the reaction SiFCH3* → CH3* + SiF* on Ni/Si-terminated NiSi(111) by rev-vdW-DF2 => C-Si separation at the saddle point for the dissociating bond 2.03 angstrom, magnitude of the TS imaginary frequency with the slab atoms held fixed 109 cm^-1, net Bader charge of the adsorbate at the transition state -0.11 e, zero-point vibrational energy correction to the forward reaction barrier -0.03 eV
cubic PtAl$_2$ (Fm-3m, #225), Al on Pt's site paired with one Pt vacancy by DFT-PBEsol (remark: the same calculation in r2SCAN missed its lab check on diffusion in compounds) => effective energy of formation of the defect at 300 °C, stoichiometric crystal 2.76 eV